Task: estimate the RPBE on rescaled r2SCAN geometries result for P trapped at a vacancy of Si in NiSi [Pnma] (remark: not checked against measurements; the lowest interstitial has a host atom off its site, which may take a high barrier to reach; in the undisturbed crystal it would dissolve less, bind to vacancies much more strongly and perhaps move faster).
Answer: log10 of the vacancies per host atom needed to trap half of the P (400 °C) -28.7 and log10 of the vacancies per host atom needed to trap half of the P (800 °C) -18.0